First-principles data

At the PBEsol level, TaNb3AsP3 [Pmm2] shows a bulk modulus K of 200 GPa.
At the PBEsol level, Al4Ca3Cd2 [P-62m, No. 189] shows a bulk modulus K of 50 GPa.
According to HSE06, Se5Sn4 [I4/m, No. 87] has a bulk modulus K of 44 GPa.
At the PBEsol level, Ta2Ti3W [Amm2, No. 38] shows a bulk modulus K of 163 GPa.
At the PET-OMat-S (machine-learned potential) level, InN7Sc6 [R-3, No. 148] shows a bulk modulus K of 187 GPa.
According to LDA, Sb2Sn2Te5 [P-3m1, No. 164] has a bulk modulus K of 43 GPa.
According to PBEsol, CoCuGaSc [F-43m, No. 216] has a bulk modulus K of 140 GPa.
According to PET-MAD-S 1.6+D3(BJ) (machine-learned potential), AlPSSi [P3m1, No. 156] has a bulk modulus K of 37 GPa.
At the PET-OMAD-S (machine-learned potential) level, VAgZn2 [P4/mmm] shows a bulk modulus K of 127 GPa.
At the PBEsol level, ordered Hg0.4Zn0.6S0.8Se0.2 [R3m, No. 160] shows a bulk modulus K of 66 GPa.
At the PBEsol level, HfNiY [P4/nmm, No. 129] shows a bulk modulus K of 93 GPa.
According to PBEsol, Au2CdSiS3Te [Cm] (remark: doubtful: it relaxed to a cell whose proportions differ from the given one's by over 8%) has a bulk modulus K of 46 GPa.
According to GFN1-xTB (tight binding), ordered AlP0.25As0.75 [P-4m2, No. 115] has a bulk modulus K of 69 GPa.
At the PBEsol level, BrO4Sb2Sm [P4/mmm, No. 123] shows a bulk modulus K of 77 GPa.
At the PET-OMat-S (machine-learned potential) level, AsCaMgSbSr [Cmc2_1, No. 36] shows a bulk modulus K of 36 GPa.
According to PET-OMat-S (machine-learned potential), ordered Cd2Ta0.5Nb0.5N3 [C2, No. 5] has a bulk modulus K of 117 GPa.
At the PBEsol level, Ca2OS [R-3m, No. 166] shows a bulk modulus K of 80 GPa.
At the MACE-MPA-0 (machine-learned potential) level, C3NTa6 [R3, No. 146] shows a bulk modulus K of 304 GPa.
According to PBEsol, BInNiRh2 [P4/mmm, No. 123] has a bulk modulus K of 210 GPa.
According to PET-OMat-S (machine-learned potential), GaN3ScY [P3m1, No. 156] has a bulk modulus K of 174 GPa.
According to EAM (force field), Au2Mo3Ta [Amm2, No. 38] (remark: doubtful: it relaxed to a cell whose proportions differ from the given one's by over 8%) has a bulk modulus K of 185 GPa.
At the MACE-MPA-0 (machine-learned potential) level, MoRh2 [Immm, No. 71] shows a bulk modulus K of 259 GPa.
At the PET-OMAD-S (machine-learned potential) level, TaNb3Au6 [Amm2] shows a bulk modulus K of 177 GPa.
According to PBEsol, rock-salt rubidium iodide has a bulk modulus K of 11 GPa. Experimentally, RbI (Fm-3m) has a bulk modulus of 10.52 GPa (rock salt, single crystal, 295 K, isothermal, ultrasonic pulse).
At the SevenNet-l3i5 (machine-learned potential) level, Rb2AuI [R-3m] shows a bulk modulus K of 10 GPa.
At the MACE-MPA-0 (machine-learned potential) level, LaBiAl2O6 [R3] shows a bulk modulus K of 154 GPa.
According to PET-MAD-S 1.6+D3(BJ) (machine-learned potential), H4KNS4W [I-4, No. 82] has a bulk modulus K of 14 GPa.
According to PET-OMAD-S (machine-learned potential), ordered In0.375Ga0.625Sb [R3m, No. 160] has a bulk modulus K of 43 GPa.
According to HSE06, KLi2F3 [Immm] has a bulk modulus K of 51 GPa.
At the HSE06 level, Au5Ta [Cmmm, No. 65] shows a bulk modulus K of 165 GPa.
According to HSE06, SrPtZn [P63/mmc] has a bulk modulus K of 60 GPa.
At the PBEsol level, NaSbTe2 [R3m] shows a bulk modulus K of 31 GPa.